Simulation summary

[r2SCAN+rVV10] cubic zinc-blende GaN with 4.17% of the cations substituted by Be and 4.17% by Si, zero pressure, one Ga₄₄Be₂Si₂N₄₈ SQS (remark: not checked against measurements): a lattice parameter = 4.455 Å
[PBEsol ΔSCF on r2SCAN+rVV10 geometries] bare Co(0001), S atom (bonded to 2 H, and to 2 Co of the surface) of intact adsorbed H2S, coverage 1.19 per nm² (remark: at best metastable, as a reacted form is lower): BE(S 2p3/2) relative to the Fermi edge with single-line experimental calibration = 163.97 eV
[r2SCAN+rVV10] polar orthorhombic (Pca21) ZrO2 with Y on 6.25% of the cation sites and W on 3.12% of the cation sites, stress-free, one quasi-random Zr29Y2WO64 cell, uniform polarization reversal with the polar and spacer layers swapping roles: mean anion shift relative to the cation sublattice = 0.570 Å, path-averaged dynamical charge of the anion = -1.97 e
[LAK ΔSCF on r2SCAN geometries] amorphous In-Ga oxide (In:Ga = 3:1), In atom (neighbours O at 2.01, 2.12, 2.16 and 2.23 Å; H at 1.84 Å; nearest metal In at 3.29 Å; 1.84 Å from the defect) at an O vacancy holding two H (charge 0; as two H on metals; the missing O was bonded to 4 In; nearest metals In at 2.2 Å, In at 2.2 Å, In at 2.2 Å, In at 2.4 Å and In at 3.7 Å) (remark: not checked against measurements; a learned potential made the glass): In 3d chemical shift in binding energy, referenced to the average of all In sites in the defect-free film = 0.06 eV
[r2SCAN on HSE06 geometries] zircon-type hafnium silicate, P at the Si position complexed with Al at the Si position, charge +1, spin 1/2, about Cs symmetry, nucleus: O with 1 Al at 1.81 Å and 2 Hf at 2.20 to 2.33 Å, with the most spin: electric quadrupole interaction constant eQV_zz/h of O-17 = -11.3 MHz, Voronoi spin population of the atom = 0.684 electrons
[PBEsol on HSE06 geometries] HfO2 (space group Pca21), Ta on Hf's site next to Y on Hf's site, charge +1, spin 1/2, about C1 symmetry, nucleus: O with 3 Hf at 2.05 to 2.28 Å, 2.38 Å from the atom with the most spin (remark: the electron may be partly the host's own): isotropic ¹⁷O hyperfine constant A_iso = -20.6 MHz, ¹⁷O anisotropic HFCC A_aniso (A∥ = A_iso + 2A_aniso) = -40.8 MHz, electric quadrupole interaction constant eQV_zz/h of O-17 = -3.84 MHz, Voronoi spin population of the atom = 0.263 electrons
[DD-r2SCAN] 4H-silicon carbide (space group P6₃mc, No. 186), H interstitial complexed with a missing C atom, at a cubic (k) C lattice site, total spin moment 1 μB in the 0 charge state and 0 μB in the -1 charge state: acceptor ionization energy (0/−) = 2.82 eV, (0/−) charge transition level below the CBM = 0.68 eV
[r2SCAN] Al diffusion along the Cu(111)/Mo(110) coincidence interface, 10:8 coincidence cell, rotation angle 5.3°, Mo strained by 0.3% and -1.7% (remark: this method missed its lab check; an idealized interface): E_m(Al_Cu–V_Cu) along [-101] = 0.92 eV, E_m(Al_Cu–V_Cu) along [1-21] = 0.87 eV